First-principles data

Formula & Space group & Case & Method & Result \\
\hline
C22H10Cl4N2 & P-1, #2 & at 6 GPa & sX-LDA & calculated smallest valence-to-conduction band gap at the same k-point 1.590 eV \\
Fe7Sn & I4/mmm, #139 & - & DFT-r2SCAN & unit-cell parameter a 4.140 angstrom; unit-cell parameter c 11.89 angstrom; density 8.307 g/cm3; average nearest-neighbor distance ⟨dNN⟩ 2.511 angstrom \\
KFeO6I & P312 & at 5 GPa & DFT-PBEsol & highest spin moment of any atom 1.676 μB \\
Cd4ZnS5 & I-4m2 & - & DFT-PBEsol & directionally averaged hole effective mass (harmonic mean) 0.292 m_e; Hill shear modulus 19.77 GPa; polycrystalline Young's modulus (Hill) 53.82 GPa; stiffness matrix element C11 96.92 GPa; stiffness matrix element C12 38.64 GPa \\